compound & space group & case & functional & remark & result \\
\hline
Na$_2$TlScCl$_6$ & No. 123 & - & PET-OMAD-S (machine-learned potential) & - & formation enthalpy -1.51 eV per atom \\
Pd2F5 & C2/c & - & PBEsol+DMFT & - & largest persistent d-electron local moment in the paramagnet 1.179 μB; largest instantaneous d-shell moment m$_{inst}$ 1.536 μB; quasiparticle mass enhancement factor m*/m$_b$ 4.414 \\
TaAl & No. 221 & - & r²SCAN & - & mass density 10.46 g/cm3; ⟨d$_{NN}$⟩ 2.778 angstrom; a-axis lattice constant 3.208 angstrom; average nearest-neighbor distance at the 8-coordinate Al site 2.778 angstrom \\
Cu$_2$InSn & No. 59 & started as P21/m & PET-OMat-S (machine-learned potential) & - & atomic volume 19.2 Å^3/atom \\
Nb$_8$Fe & No. 69 & at 2 GPa & MS0 & - & calculated E$_{gap}$ 0.00 eV \\
KCuGaF6 & C2 & - & PBEsol+DMFT & - & largest persistent d-electron local moment in the paramagnet 0.970 μB; largest instantaneous d-shell moment m$_{inst}$ 0.985 μB \\
HfTi2Se6 & C2/m & -2.4% biaxial strain in the (001) plane, other dimensions held & HSE06 & doubtful & calculated E$_{gap}$ 0.28 eV \\
C$_2$H$_8$CdN$_2$O$_4$Te$_2$ & No. 14 & at 8 GPa & r2SCAN+rVV10 & - & electron effective mass m* 1.16 m₀ \\
CdBi$_2$S$_4$ & No. 166 & - & LDA & - & bulk modulus K 63 GPa \\
Co2Pd3Ni4 & C2/m & - & optPBE-vdW & - & density of states within about 0.2 eV of the Fermi energy 1.126 states/eV per atom; spin polarization near the Fermi level -72.33 %; largest single-site spin moment (m$_{max}$) 1.833 μB \\
MnPd$_2$Ni$_6$ & No. 12 & - & r²SCAN & - & calculated E$_{gap}$ 0.00 eV \\
SrAu2Se2 & C2/c & - & GGA-PBEsol & - & calculated minimum direct band gap 0.593 eV \\